Computed values

Task: estimate the r2SCAN meta-GGA result for CuCo4InTe8 (F-43m, #216).
Answer: bulk modulus 72 GPa

Q: What does r2SCAN+U give for Li2Co(CO3)2 (P2_1/c, #14)?
A: The bulk modulus is 70 GPa.

Q: What does r2SCAN+rVV10 give for Cu2CdSiTe4 (Pmn2_1, #31)?
A: The density is 5.86 g/cm³, the energy above competing phases is 11 meV/atom and the cohesive energy is 3.26 eV/atom.
In the lab, Cu2CdSiTe4 (stannite, I-42m) shows a density of 5.86 g/cm³ (300 K, X-ray).

Task: estimate the r2SCAN meta-GGA result for Ni2TiO4 (Fd-3m, #227).
Answer: density 5.29 g/cm³, energy above competing phases 0 meV/atom and cohesive energy 5.71 eV/atom

Task: estimate the r2SCAN's bands fitted to HSE06's (with spin-orbit coupling) result for 3R-ZrCl2 (R3m).
Answer: band gap of the bands used, in HSE06 with spin-orbit coupling 1.35 eV

Q: What does r2SCAN meta-GGA give for KCuTe2 (P4/nmm)?
A: The energy of formation is -0.57 eV per atom.

Q: What does linear response in r2SCAN give for ZrAs (Fm-3m, #225)?
A: The electron-phonon coupling λ in r2SCAN is 0.91.

Task: estimate the r2SCAN meta-GGA result for Al2MoO6 (P4_2/mnm, #136).
Answer: lattice thermal conductivity in its best direction at 300 K by the Boltzmann equation in r2SCAN 12.04 W/(m K)